BN (space group F-43m, No. 216), titanium interstitial, neutral defects at 1e20 cm⁻³ by PBEsol (partly with r2SCAN force constants) + T-matrix and Boltzmann transport (remark: the same calculation in r2SCAN missed its lab check; from a small supercell, whose images affect the defect strongly) → average phonon-defect scattering rate at 3 THz 0.77 ns⁻¹, average phonon-defect scattering rate at 4 THz 2.8 ns⁻¹, average phonon-defect scattering rate at 6 THz 28 ns⁻¹, average phonon-defect scattering rate at 8 THz 340 ns⁻¹, average phonon-defect scattering rate at 12 THz 210 ns⁻¹, average phonon-defect scattering rate at 16 THz 230 ns⁻¹
monoclinic Ga2O3, iridium-for-gallium substitution, octahedral Ga position, charge q = 0, defect density 1e20 cm⁻³ by HSE06 (partly with r2SCAN force constants) + T-matrix and Boltzmann transport (remark: the same calculation in r2SCAN missed its lab check) → average phonon-defect scattering rate at 1.5 THz 1.8 ns⁻¹, average phonon-defect scattering rate at 2 THz 5.8 ns⁻¹, average phonon-defect scattering rate at 3 THz 17 ns⁻¹, average phonon-defect scattering rate at 4 THz 29 ns⁻¹, average phonon-defect scattering rate at 6 THz 31 ns⁻¹
ZnInGaO4 (space group R3m, No. 160), lanthanum-for-gallium substitution, ordered structure, neutral charge state, defect concentration 1×10²⁰ cm⁻³ by HSE06 (partly with r2SCAN force constants) + T-matrix and Boltzmann transport (remark: the same calculation in r2SCAN missed its lab check; the real, disordered material conducts heat much less well) → average phonon-defect scattering rate at 0.5 THz 0.020 ns⁻¹, average phonon-defect scattering rate at 1.5 THz 6.0 ns⁻¹
wurtzite ZnO (space group P63mc), Sr on Zn's site, neutral, 1e20 defects/cm³ by HSE06 (partly with r2SCAN force constants) + T-matrix and Boltzmann transport (remark: the same calculation in r2SCAN missed its lab check) → average phonon-defect scattering rate at 1.5 THz 16 ns⁻¹, average phonon-defect scattering rate at 2 THz 120 ns⁻¹, average phonon-defect scattering rate at 3 THz 49 ns⁻¹, average phonon-defect scattering rate at 4 THz 34 ns⁻¹
zinc-blende GeSi (space group F-43m), Fe on Si's site, ordered model, charge -2, 4 unpaired electrons, no free-carrier scattering, 1e20 defects/cm³ by PBEsol (partly with r2SCAN force constants) + T-matrix and Boltzmann transport (remark: the same calculation in r2SCAN missed its lab check on dopants that give free carriers; leaves out scattering by the defect's spin or reorientation; the real, disordered material conducts heat much less well; sensitive to a small gap between the defect's levels) → average phonon-defect scattering rate at 0.5 THz 0.051 ns⁻¹, average phonon-defect scattering rate at 1 THz 1.1 ns⁻¹, average phonon-defect scattering rate at 1.5 THz 25 ns⁻¹, average phonon-defect scattering rate at 2 THz 150 ns⁻¹, average phonon-defect scattering rate at 3 THz 86 ns⁻¹, average phonon-defect scattering rate at 4 THz 80 ns⁻¹
α-Al2O3, hafnium-for-aluminum substitution, net charge -1 per defect, number density 1 x 10^20/cm^3, scattering by free charge carriers excluded by HSE06 (partly with r2SCAN force constants) + T-matrix and Boltzmann transport (remark: the same calculation in r2SCAN missed its lab check on dopants that give free carriers; the defect's scattering is probably a little low) → average phonon-defect scattering rate at 2 THz 7.2 ns⁻¹, average phonon-defect scattering rate at 3 THz 160 ns⁻¹, average phonon-defect scattering rate at 4 THz 490 ns⁻¹, average phonon-defect scattering rate at 6 THz 180 ns⁻¹, average phonon-defect scattering rate at 8 THz 200 ns⁻¹, average phonon-defect scattering rate at 12 THz 210 ns⁻¹
wurtzite GaN (space group P63mc, No. 186), cerium-for-gallium substitution, net charge +1 per defect, number density 1 x 10^20/cm^3, scattering by free charge carriers excluded by HSE06 (partly with r2SCAN force constants) + T-matrix and Boltzmann transport (remark: the same calculation in r2SCAN missed its lab check on dopants that give free carriers; the defect's scattering is probably a little low) → average phonon-defect scattering rate at 1 THz 0.44 ns⁻¹, average phonon-defect scattering rate at 1.5 THz 3.5 ns⁻¹, average phonon-defect scattering rate at 2 THz 33 ns⁻¹, average phonon-defect scattering rate at 3 THz 170 ns⁻¹, average phonon-defect scattering rate at 4 THz 57 ns⁻¹, average phonon-defect scattering rate at 6 THz 48 ns⁻¹
rutile SnO2, sulfur-for-oxygen substitution, neutral defects at 1e20 cm⁻³ by HSE06 (partly with r2SCAN force constants) + T-matrix and Boltzmann transport (remark: the same calculation in r2SCAN missed its lab check) → average phonon-defect scattering rate at 1.5 THz 0.80 ns⁻¹, average phonon-defect scattering rate at 2 THz 3.6 ns⁻¹, average phonon-defect scattering rate at 3 THz 71 ns⁻¹, average phonon-defect scattering rate at 4 THz 48 ns⁻¹, average phonon-defect scattering rate at 6 THz 56 ns⁻¹, average phonon-defect scattering rate at 8 THz 77 ns⁻¹